We ran DLPNO-CCSD(T)/CBS//B3LYP-D4 plus ωB97M-V/SMD solvation on the reaction H3PO4 + AlCl2(AsH2)(H2O) → P(O)(OH)2(OAlCl2(H2O)) + AsH3 in aqueous solution (1 mol dm⁻³ in pure water, undissociated forms, no explicit solvent) (remark: checked against only a few measurements) and found that its ΔG of reaction (25 °C) is -111.4 kJ/mol.
When a C_O center in ferroelectric orthorhombic hafnium oxide (O site in a shell of 4 Hf, mean radius 2.18 Å, charge states +5 and +4 with net moments of 1 μB and 0 μB respectively) is calculated with DD-r2SCAN (remark: it has rearranged away from the named sites; one charge is never the lowest (negative U); an unsure charge correction; a lower structure may be missing), the (+4/+5) charge transition level above the VBM is 2.01 eV and the (+4/+5) charge transition level below the CBM is 4.87 eV.
We ran PBEsol on r2SCAN geometries on vacancy-mediated Y diffusion in cubic titanium nitride (No. 225) (Ti-site substitutional–vacancy pair, vacancy also on the Ti site) (remark: not checked against measurements; activation energies built on it missed their lab check) and found that its migration barrier in all three dimensions is 3.73 eV and its energy of the highest solute–vacancy exchange transition state above the lowest-energy solute–vacancy pair is 3.69 eV.
We ran LAK on r2SCAN geometries on an O atom (bonded to 2 Ga and 1 Zn; 3.76 Å from the defect) at interstitial H (charge +1; as a hydroxyl; nearest metals Ga at 2.4 Å, Zn at 2.4 Å, Ga at 3.0 Å, Zn at 3.1 Å and Zn at 3.5 Å) in amorphous Ga-Zn oxide (Ga:Zn = 1:1) (remark: such values missed their lab check; a learned potential made the glass) and found that its ¹⁷O C_Q is 3.64 MHz.
When the 108 O atoms in amorphous In-Ga oxide (In:Ga = 2:1) (defect-free, quenched sample 6) is calculated with r2SCAN meta-GGA (remark: not checked against measurements; a learned potential made the glass), the initial-state ΔBE(O 1s), avg. of the 13 atoms bonded to 1 In + 2 Ga vs. avg. of all O is -0.04 eV.
We ran rev-vdW-DF2//r2SCAN+rVV10 on the etch step (*N)2SiF2 + H2O(g) → (*N)SiF2(OH) + *NH (H2O breaking the Si-N back bond; once the site has reacted with 1 HF; the site also has a dative bond to *NH2) on β-Si3N4(0001) surface with 6.0 F atoms and 6.0 NH groups per nm² (lateral cell size: 1.50 nm²) (remark: r2SCAN+rVV10 missed its lab check on barriers; a higher saddle may lie on the way; a lower path may exist; other bonds change too) and found that its back-reaction barrier is 1.79 eV.
When a N_i center in diamond (carbon) (charge 0, C2v symmetry, local vibrational mode: the highest of 2, mainly a stretch of C-N) is calculated with PBEsol at r2SCAN's lattice, the harmonic vibrational frequency is 1846 cm-1.
We ran rev-vdW-DF2 on the surface reaction AlH(CH3)* → Al(CH3)* + H* on aluminum-terminated D023-ZrAl3(110) (remark: this method puts whole depositions too far uphill) and found that its reaction energy E_rxn, non-interacting separate adsorbates is 0.05 eV.
We ran r2SCAN meta-GGA on germanium-doped AlP (F-43m) with a dopant concentration of 3.8×10²⁰ atoms/cm³ (1.56% of the phosphorus replaced) (neutral dopants in a periodic supercell, lattice constants fixed at the undoped r2SCAN values, 3m site symmetry, without SOC) (remark: not checked against measurements; another form is close in energy, and other methods may prefer it; the valence band edge is ill-defined) and found that its calculated mean energy of the second-lowest minority-spin Ge p level in the gap (above the valence band edge) is 0.61 eV, its calculated bottom of the second-lowest minority-spin Ge p level in the gap (above the valence band edge) is 0.49 eV, its calculated top of the second-lowest minority-spin Ge p level in the gap (above the valence band edge) is 0.76 eV, its filling of the second-lowest minority-spin Ge p level in the gap is 1.0 % and its share on Ge of the second-lowest minority-spin Ge p level in the gap is 35 %.
When a C atom (in CH3; bonded to 3 H, and to Al of the surface) of the adsorbed product of the step GaMe3 → GaMe2* + Me* on clean Al(111) (θ = 0.91 nm⁻²) is calculated with PBEsol ΔSCF on r2SCAN+rVV10 geometries (remark: its lab check passed, but had no case like this; the product may have lower forms), the C 1s core-level binding energy relative to EF (calibrated against one experimental peak) is 283.21 eV.
When an O atom (bonded to 4 In; 3.00 Å from the defect) at an O vacancy holding one H (charge +1; as H on metal; the missing O was bonded to 3 In and 1 Ga; nearest metals In at 2.1 Å, In at 2.3 Å, In at 2.3 Å, Ga at 2.4 Å and Ga at 3.7 Å) in amorphous 3:2:1 indium-gallium-zinc oxide is calculated with r2SCAN meta-GGA (remark: not checked against measurements; a learned potential made the glass; without the cell's charged background, about 0.2 eV higher per unit of positive charge; with the core hole its sign may differ), the initial-state O 1s binding energy relative to the average for oxygen in the defect-free film is 0.00 eV and the initial-state O 1s core-level shift (CLS) from the same atom's binding energy in the pristine structure is 0.07 eV.
When vacancy-mediated Zr diffusion in cubic hafnium carbide (No. 225) (Hf-site substitutional–vacancy pair, vacancy also on the Hf site) is calculated with PBEsol on r2SCAN geometries (remark: not checked against measurements), the solute–vacancy binding energy (positive = attractive) is 0.06 eV.
When w-ZnO:Cd with Cd at 25% of cation sites ((0001) film, biaxial strain ε = 0%, one quasi-random cation arrangement in a Zn36Cd12O48 cell) is calculated with r2SCAN meta-GGA (remark: not checked against measurements), the piezoelectrically stiffened longitudinal sound velocity along the c axis is 5.81 km s⁻¹.
When Nb_Cu in the outermost atomic layer of Cu(110) is calculated with rev-vdW-DF2 (remark: this method missed its lab check on pure metals), the E_sub (Nb replacing Cu, solid Nb and Cu as references) is 1.94 eV and the segregation energy relative to the equivalent site 3.7 Å below the surface (negative if this site is favored) is 0.76 eV.
We ran PBE0-D3(BJ)//ωB97X-D3(BJ) on the gas-phase dissociative ionization e⁻ + InCl2(hfac) → InCl(hfac) + Cl⁺ + 2 e⁻ (hfac: hexafluoroacetylacetonato) (remark: not checked against measurements) and found that its thermochemical threshold at 0 K is 16.77 eV.
When the reaction RhO(Cp)* → RhO* + (Cp)* on Rh(100) is calculated with r2SCAN+rVV10//rev-vdW-DF2 (remark: this method puts whole depositions too far uphill; a bond is so stretched that an adsorbate may be little more than its pieces), the reaction energy E_rxn, non-interacting separate adsorbates is -0.33 eV.